Computed values

Within GGA-PBEsol, tetragonal Mn$_{6}$GaSn (space group P4/mmm) (remark: not the ground state; doubtful: the cells may be in different spin or electronic states, so their differences needn't come from the stated change) is found to have a density of states within about 0.2 eV of the Fermi energy of 0.992 states/eV per atom, a spin polarisation in the vicinity of the Fermi level of -9.15 %, a highest spin magnetic moment among all atomic sites of 2.428 μB, a magneto-crystalline anisotropy energy per atom (positive values indicate an easy axis) of 0.145 meV atom⁻¹, a volumetric magnetocrystalline anisotropy K$_{mc}$ (positive for easy axis, negative for easy plane) of 1.832 MJ/m³ and a μ$_{orb}$ of the most magnetic element of 0.018 μB.

Within r2SCAN+D3(BJ), monoclinic Cu$_{2}$VTe$_{3}$Se (space group Cm) is found to have a density of states within about 0.2 eV of the Fermi energy of 0.605 states/eV per atom.